Calculated properties

When MoReS4 in P-6m2 (on the lattice of MoReSe4) is calculated with DFT-LDA, the density of states within about 0.2 eV of the Fermi level is 0.462 states/eV per atom.